Compound	System	Functional	Remark	Result
gaseous Bi(NH2)3	name: triamidobismuth	ωB97X-D3(BJ)	-	zero-point energy 2.070 eV
gaseous ReO3Me⁺	doublet, rearranged, cation of: methyltrioxorhenium	ωB97X-D3(BJ)	-	zero-point energy 1.320 eV; lowest harmonic wavenumber 29 cm-1; highest harmonic wavenumber 3218 cm-1
gaseous Zr(OEt)4⁺	doublet, cation of: tetraethoxozirconium	ωB97X-D3(BJ)	-	zero-point energy 7.604 eV
gaseous NH2Cl⁻	doublet, in loosely held pieces, anion of: chloroamine	ωB97X-D3(BJ)	-	zero-point energy 0.568 eV
gaseous Au(CNMe)	name: (methyl isocyanide)gold	ωB97X-D3(BJ)	-	zero-point energy 1.265 eV; lowest harmonic wavenumber 33 cm-1; highest harmonic wavenumber 3179 cm-1
gaseous BMe(PH3)⁻	doublet, anion of: methyl(phosphine)boron	ωB97X-D3(BJ)	-	zero-point energy 1.687 eV
gaseous Si(nPr)F3⁻	doublet, anion of: trifluoro(propyl)silane	ωB97X-D3(BJ)	the ion is at best metastable	zero-point energy 2.758 eV
gaseous BMe(OH)	name: hydroxo(methyl)boron	ωB97X-D3(BJ)	-	zero-point energy 1.454 eV; lowest harmonic wavenumber 73 cm-1; highest harmonic wavenumber 3887 cm-1
gaseous MoF2Cl4	name: tetrachlorodifluoromolybdenum	ωB97X-D3(BJ)	-	zero-point energy 0.280 eV; lowest harmonic wavenumber 67 cm-1; highest harmonic wavenumber 720 cm-1
gaseous SiCl2(NH2)2⁺	doublet, cation of: diaminodichlorosilane	ωB97X-D3(BJ)	-	zero-point energy 1.537 eV
gaseous GeHF3	name: trifluorogermane	ωB97X-D3(BJ)	-	zero-point energy 0.419 eV; lowest harmonic wavenumber 229 cm-1; highest harmonic wavenumber 2302 cm-1
gaseous MgCp⁺	singlet, cation of: (cyclopentadienyl)magnesium	ωB97X-D3(BJ)	-	zero-point energy 2.310 eV
gaseous In(Me-amd)	name: (N,N'-dimethylacetamidinato)indium	ωB97X-D3(BJ)	-	zero-point energy 3.560 eV
gaseous InMe3(NMe3)	name: trimethyl(trimethylamine)indium	ωB97X-D3(BJ)	-	zero-point energy 6.262 eV
gaseous Zr(NEtMe)3	name: tris(ethylmethylamido)zirconium	ωB97X-D3(BJ)	-	zero-point energy 9.012 eV
gaseous AsH⁻	doublet, anion of: arsenic monohydride	ωB97X-D3(BJ)	-	zero-point energy 0.130 eV; harmonic wavenumber 2098 cm-1